Calculated properties

LaZnSbS (R-3m, No. 166), Te_Sb, 1 in every 8 substituted
functional: r2SCAN+SOC
ΔE_sub: -0.32 eV

Mn(10-11) (R-3m, No. 166), thickness t = 10.6 Å
functional: PBEsol
remark: doubtful
work function Φ: 4.80 eV
experiment: Mn (I-43m): work function = 3.83 eV (recommended value)

fergusonite-type EuTaO4, Eu_i^{×}, 24-site supercell
functional: PBEsol
maximum host-atom displacement: 0.258 angstrom

V12Al3Sn (Pmmm, No. 47), Va_Al^{×} (site 1 of 2), supercell size: 32 atoms, reference: pure elements
functional: r2SCAN
formation enthalpy: 3.68 eV

MoTe2, Nb_Mo in a sheet, 1 in every 12 substituted
functional: r2SCAN+D3(BJ)-ATM
remark: doubtful
ΔE_sub: -0.55 eV

VMnRuCo(110) (F-43m, No. 216), thickness t = 8.2 Å
functional: r2SCAN+rVV10
remark: doubtful
work function Φ: 4.81 eV

Au4Ga3Sb3 (P3m1, No. 156), Zn_Au (site 3 of 4), 1 in every 12 substituted
functional: r2SCAN
electronic DOS in a window of about ±0.4 eV centered on the Fermi energy: 0.344 states/eV per atom

ordered Sc0.5In0.5N (P1, No. 1), Cu_i^{×}, supercell size: 24 atoms, reference: pure elements
functional: PET-OMAD-S (machine-learned potential)
formation enthalpy: 2.13 eV

ordered Mg1.5Cd0.5SnO4 (Imm2, No. 44), Cl_O (next to 1 Cd, 2 Mg and 1 Sn), 1 in every 16 substituted
functional: r2SCAN
ΔE_sub: 3.23 eV

V3Mo2Rh(101) (P4/mmm, No. 123), thickness t = 8.6 Å
functional: BEEF-vdW
electronic DOS in a window of about ±0.2 eV centered on the Fermi energy: 1.055 states/eV per atom

ordered PdIn0.5Al0.5(110) (P4/mmm, No. 123), thickness t = 8.6 Å
functional: r2SCAN+SOC
remark: doubtful: it includes the strain energy of another functional's geometry
surface energy: 1.10 J/m^2

PbCd2ZnSe4 (Cm, No. 8), Li_Zn, 1 in every 4 substituted
functional: PBEsol
calculated energy of the lowest unoccupied state relative to the highest occupied state: 0.000 eV

ZrPd14In (P4/mmm, No. 123), Vac_Pd^{×} (site 5 of 5), supercell size: 32 atoms, reference: pure elements
functional: TM
remark: doubtful: it includes the strain energy of another functional's geometry
formation enthalpy: 1.85 eV

In2Al2Se3S (Cm)
functional: PBEsol
formation enthalpy: -0.64 eV atom⁻¹

ordered MoSnSe2.5S1.5 (Pm, No. 6)
functional: r2SCAN-L
remark: doubtful: it includes the strain energy of another functional's geometry
mixing energy relative to MoSnS4 and MoSnSe4 in the Pmmn structure: -2.974 meV atom⁻¹

SrAuBi(11-20) (P-6m2, No. 187), thickness t = 7.2 Å
functional: r2SCAN
surface energy: 0.60 J/m^2

CoPt2Cu (R3m), (11-20) surface, 4.0 Å film
functional: HSE06
work function Φ: 4.61 eV

MgZnTe2 (Pmn21)
functional: r2SCAN
calculated energy gap: 2.33 eV

ordered Sn0.0625Si0.4375Ge0.5 (Pmm2, No. 25), Vac_Si^{×} (site 3 of 5), supercell size: 32 atoms, reference: pure elements
functional: r2SCAN
formation enthalpy: 2.69 eV

CuInSeS (P1, No. 1)
functional: r2SCAN
cell volume per atom: 22.9 A^3/atom

SnTe (Pnma, No. 62), 2D sheet, 2-layer-thick film
functional: rVV10
CBM depth below vacuum: 3.82 eV
experiment: SnTe (Fm-3m): electron affinity = 4.2 eV (8e+20 carriers per cm³, from Al-Al2O3-SnTe junction, tunnelling)

Pb3Zn2S5 (C2/m, No. 12)
functional: HSE06
formation enthalpy: -0.57 eV atom⁻¹

Hf5PtZn4(101) (P4/mmm, No. 123), thickness t = 6.5 Å
functional: r2SCAN
work function Φ: 4.12 eV

ordered ScTa0.5Nb0.5O4 (P2, No. 3), Vac_O^{×} (site 4 of 4), supercell size: 24 atoms, reference: pure elements
functional: r2SCAN
formation enthalpy: 7.09 eV

MnRhNiAl (F-43m, No. 216)
functional: PBEsol
calculated energy gap: 0.00 eV

Pt5Pd7 (Cm, No. 8), Cu_Pd (site 4 of 7), 1 in every 21 substituted
functional: r2SCAN
electronic DOS in a window of about ±0.4 eV centered on the Fermi energy: 1.496 states/eV per atom

ordered MoS1.5Te0.5, 2D sheet
functional: HSE06
calculated maximum bandgap in the neighbourhood of the Fermi energy: 1.878 eV
calculated energy of the lowest unoccupied state relative to the highest occupied state: 1.878 eV

YZnFeO6 (P312)
functional: r2SCAN-L
remark: doubtful
electronic DOS in a window of about ±0.4 eV centered on the Fermi energy: 0.765 states/eV per atom
degree of spin polarisation around E_F: 1.88 %

InGa4P2Sb3 (R3m), (11-20) surface, 6.3 Å film
functional: r2SCAN
calculated E_g (direct): 0.646 eV

ordered W0.75Mo0.25S0.25Se1.75 (Cm, No. 8), Mo_W^{×} (next to 6 Se), 24-site supercell
functional: r2SCAN+D3(BJ)
mean outward relaxation of the nearest neighbours around the defect: -0.001 angstrom
maximum host-atom displacement: 0.007 angstrom

ordered Hg0.5Zn0.5Se0.5Te0.5(010) (Pmn2_1, No. 31), thickness t = 8.7 Å
functional: r2SCAN
calculated E_g (direct): 1.302 eV

Ba2WAlO6 (I4/mmm, No. 139), Vac_O^{×}, 30-site supercell
functional: HSE06
electronic DOS in a window of about ±0.4 eV centered on the Fermi energy: 0.366 states/eV per atom